Simulation summary

formula	case	theory	remark	result
clean copper (111) surface	ordered monolayer of the thiol C8H18S (R-SH → RS* + ½ H2, R = octyl)	rev-vdW-DF2	not checked against measurements; without the metal adatoms that real thiolates bind; a small difference, which magnifies errors	grafting energy per additional molecule between grafting densities of 3.64 and 4.55 nm⁻² (negative = favourable) -1.6 eV; grafting energy per additional molecule between grafting densities of 4.55 and 5.21 nm⁻² (negative = favourable) -1.5 eV
bare Ru(0001)	inhibitor layer of (diethylamino)trimethylsilane (bound by SiMe3(NEt2) → SiC7H18N* + ½ H2), 1.57 nm² cell	rev-vdW-DF2//r2SCAN+rVV10	r2SCAN+rVV10 missed its lab check on layers' densities and losses; its electronic state is in doubt	incremental reaction energy per molecule from 1.9 to 2.5 molecules per nm² 0.42 eV
amorphous SiO2 with 4.1 OH per nm²	inhibitor layer of 1-hexene (bound by BuCHCH2 + H* → C6H13*), 1.45 nm² cell	ωB97M-V//r2SCAN+rVV10	r2SCAN+rVV10 missed its lab check on layers' densities and losses; one patch of a glass that a learned potential made; the slab has a lower form; this layer may not form	incremental reaction energy per molecule from 0 to 0.7 molecules per nm² -1.30 eV; incremental reaction energy per molecule from 0.7 to 1.4 molecules per nm² -1.11 eV; incremental reaction energy per molecule from 1.4 to 2.1 molecules per nm² -1.18 eV; incremental reaction energy per molecule from 2.1 to 2.8 molecules per nm² -1.07 eV; incremental reaction energy per molecule from 2.8 to 3.4 molecules per nm² -0.94 eV; incremental reaction energy per molecule from 3.4 to 4.1 molecules per nm² -0.15 eV
bare W(110)	ordered monolayer of the phosphonic acid C2H7O3P (R-PO(OH)2 → RPO3H* + ½ H2, R = ethyl)	rev-vdW-DF2	not checked against measurements; a small difference, which magnifies errors	grafting energy per additional molecule between grafting densities of 3.54 and 4.04 nm⁻² (negative = favourable) -2.9 eV; grafting energy per additional molecule between grafting densities of 4.04 and 4.72 nm⁻² (negative = favourable) -3.6 eV
bare TiN(100) slab	inhibitor layer of diethyl sulfide (bound by Et2S → C2H5S* + C2H5*), 1.78 nm² surface unit cell	r2SCAN+rVV10	this method missed its lab check on layers' densities and losses; its electronic state is in doubt	incremental reaction energy per molecule from 2.2 to 2.8 molecules per nm² -0.38 eV
a-HfO<sub>2</sub> (F coverage: 6.7 nm⁻²)	inhibitor layer of butanethiol (bound by BuSH + F* → C4H9S* + HF), 1.19 nm² surface unit cell	ωB97M-V//r2SCAN+rVV10	r2SCAN+rVV10 missed its lab check on layers' densities and losses; one patch of a glass that a learned potential made; sensitive to the site; the full layer is unfavourable at 200 °C and 100 Pa; the slab has a lower form; this layer may not form	incremental reaction energy per molecule from 3.3 to 4.2 molecules per nm² 0.61 eV; incremental reaction energy per molecule from 4.2 to 5 molecules per nm² 1.23 eV
clean anatase TiO<sub>2</sub>(101) surface	ordered monolayer of the amine C10H6F17N (R-NH2 → RNH2*, R = 1H,1H,2H,2H-perfluorodecyl)	r2SCAN+rVV10 on rev-vdW-DF2 geometries	not checked against measurements; a small difference, which magnifies errors	grafting energy per additional molecule between grafting densities of 2.07 and 2.58 nm⁻² (negative = favourable) -2.2 eV; grafting energy per additional molecule between grafting densities of 2.58 and 3.45 nm⁻² (negative = favourable) -1.7 eV
clean molybdenum (110) surface	ordered monolayer of the thiol C4H10S (R-SH → RS* + ½ H2, R = butyl)	optB88-vdW on rev-vdW-DF2 geometries	not checked against measurements; a small difference, which magnifies errors	grafting energy per additional molecule between grafting densities of 3.58 and 4.09 nm⁻² (negative = favourable) -2.4 eV; grafting energy per additional molecule between grafting densities of 4.09 and 4.77 nm⁻² (negative = favourable) -2.3 eV
amorphous Al<sub>2</sub>O<sub>3</sub> with 7.2 OH per 100 Å² of surface	inhibitor layer of 1,3-diisopropylimidazol-2-ylidene (bound by IiPr → IiPr*), 1.11 nm² surface unit cell	ωB97M-V//r2SCAN+rVV10	r2SCAN+rVV10 missed its lab check on layers' densities and losses; one more molecule would fit; one patch of a glass that a learned potential made; the slab has a lower form	incremental reaction energy per molecule from 0 to 0.9 molecules per nm² -2.10 eV; incremental reaction energy per molecule from 0.9 to 1.8 molecules per nm² -0.77 eV